According to HSE06, K2Zn21Se22 in P1 has a calculated bandgap energy of 2.04 eV.
According to r2SCAN+rVV10, the (311) surface of Ru2VGa in Fm-3m has a work function φ of 4.31 eV.